Formula & System & Method & Remark & Result \\
\hline
pristine Ru(0001) & reaction [C4H9S]* + Ru(cymene)(chd) → [C4H9S]Ru(cymene)* + chd (Ru(cymene)(chd) = (1,3-cyclohexadiene)(p-cymene)ruthenium) at a full inhibitor layer of butanethiol (bound by BuSH → C4H9S* + ½ H2; 5.7 per nm²), less one molecule per cell,, 1.57 nm² cell & optB88-vdW//r2SCAN+rVV10 & not checked against measurements; from a constrained structure, not a true saddle; its electronic state is in doubt & transition-state energy (relative to the separated reactants) 3.96 eV; activation barrier (from the adsorbed state) 5.04 eV \\
amorphous SiO2 with 4.1 OH per nm² & reaction [C2H5O]* + MoOCl4 → Cl* + [C2H5O]MoOCl3 at a full inhibitor layer of ethanol (bound by EtOH + OH* → C2H5O* + H2O; 3.4 per nm²), less one molecule per cell,, 1.45 nm² cell & optB88-vdW//r2SCAN+rVV10 & not checked against measurements; one patch of a glass that a learned potential made; the slab has a lower form & transition-state energy (relative to the separated reactants) 0.29 eV; activation barrier (from the adsorbed state) 1.37 eV; reaction energy (from the separated reactants to the adsorbed products) -0.54 eV; reaction energy (from the separated reactants to the separated products) 0.15 eV \\
a-Si$_{3}$N$_{4}$ with 4.3 NH$_{2}$/nm² and 4.3 NH/nm² & reaction N-H* + Ru(EtCp)2 → N-Ru(EtCp)* + EtCpH (Ru(EtCp)2 = bis(ethylcyclopentadienyl)ruthenium) at a full inhibitor layer of 2,2,6,6-tetramethyl-3,5-heptanedione (enol) (bound by Hthd + NH2* → C11H19O2* + NH3; 1.7 per nm²), less one molecule per cell,, 1.16 nm² cell & rev-vdW-DF2//r2SCAN+rVV10 & not checked against measurements; its edge-sharing tetrahedra may be unusually reactive; one patch of a glass that a learned potential made; the reference layer relaxed to a lower form; the slab has a lower form & transition-state energy (relative to the separated reactants) 1.57 eV; shift of the transition-state energy by the inhibitor (inhibited less uninhibited surface, each at its best site) -0.05 eV; reaction energy (from the separated reactants to the adsorbed products) 0.92 eV; reaction energy (from the separated reactants to the separated products) 2.52 eV \\
amorphous Al2O3 with 7.2 OH per nm² & reaction AlMe3 → AlMe2* + Me* (AlMe3 = trimethylaluminium) at a full inhibitor layer of bis(dimethylamino)dimethylsilane (bound by SiMe2(NMe2)2 + H* → SiC4H12N* + C2H7N; 1.8 per nm²), less one molecule per cell,, 1.11 nm² cell & HSE06-D3(BJ)//r2SCAN+rVV10 & not checked against measurements; one patch of a glass that a learned potential made; the slab has a lower form & transition-state energy (relative to the separated reactants) -1.52 eV; activation barrier (from the adsorbed state) 0.33 eV; shift of the transition-state energy by the inhibitor (inhibited less uninhibited surface, each at its best site) -0.20 eV; reaction energy (from the separated reactants to the adsorbed products) -1.95 eV \\